low-cristobalite SiO$_{2}$ (101) facet terminated by single silanols at 4.9/nm², O atom (in CH2O; bonded to C, and to Si of the surface) of reacted HCHO (turned into CH3O2 (with OH from the slab, on Si)), coverage 0.61 per nm²; r2SCAN ΔSCF on r2SCAN+rVV10 geometries (remark: its lab check passed, but had no case like this; other products may be lower); binding energy E$_{b}$ of the oxygen 1s level with respect to the vacuum level of the surface without adsorbates (calibrated to one measured line): 538.10 eV; XPS chemical shift of O 1s from the substrate component: 0.13 eV; initial-state O 1s chemical shift referenced to the substrate signal: 0.05 eV; final-state component of the O 1s CLS (referenced to the substrate line): 0.08 eV
hydroxylated m-HfO$_{2}$(-111) with 2.3 terminal OH, 2.3 bridging OH and 2.3 H$_{2}$O per nm², surface O atom (bonded to 3 Hf; 1.7 Å below the surface's top heavy atom; one of 6 alike); PBEsol ΔSCF on r2SCAN+rVV10 geometries (remark: its lab check passed, but had no case like this); O 1s ionization potential (IP, relative to vacuum, aligned to one experimental line): 534.56 eV; XPS chemical shift of O 1s from the substrate component: -0.32 eV
hydroxylated α-Al2O3(0001), with 15.3 bridging OH per nm², surface O atom (bonded to 2 Al, and to Si of the adsorbate; accepting an H bond from O; 0.1 Å above the adsorbate-free surface's top heavy atom) beside the adsorbed product of the step O-H* + SiH2(NEt2)2 → O-SiH2(NEt2)* + HNEt2, coverage 0.73 per nm²; HSE06 ΔSCF on r2SCAN+rVV10 geometries (remark: its lab check passed, but had no case like this; the product may have lower forms); binding energy E$_{b}$ of the oxygen 1s level with respect to the vacuum level of the surface without adsorbates (calibrated to one measured line): 535.08 eV; XPS chemical shift of O 1s from the substrate component: 0.92 eV